{"compound": "CuSiO3", "space_group": "P4/m", "system": "(130) surface", "method": "r²SCAN+U+rVV10", "specific surface energy [J m⁻²]": 0.2}
{"compound": "Ag13Zn2", "space_group": "P-1", "method": "r2SCAN meta-GGA", "total magnetic moment per atom [μB/atom]": 0.0}